At the GGA-PBEsol level, Ta₂ScYO₈ (P2, #3) (biaxially strained by +1.6% in the (001) plane) shows a d_max from Ta to its first coordination shell of 2.189 angstrom and an ε⊥ (normal to the (001) plane) of -1.204 %.
At the r²SCAN level, TaLaN₂O (Fmmm, #69) (uniaxially strained by +2% along [010]) shows a d_max from Ta to its first coordination shell of 2.098 angstrom and a mean ε_trans of -0.451 %.
According to r²SCAN, TaSiC₂ (Pm, #6) (uniaxially strained by -2.25% along [001]) has a d_max from Ta to its first coordination shell of 2.160 angstrom and a mean ε_trans of 0.752 %.
At the GGA-PBEsol level, NbTa₅ (P2/m, #10) (uniaxially strained by -2.4% along [001]) shows a d_max from Ta to its first coordination shell of 3.314 angstrom and a mean ε_trans of 0.895 %.